PET-OMat-S (machine-learned potential) gives Co3FeMnPt3 (space group P4mm) an elastic stiffness constant C44 of 111.2 GPa.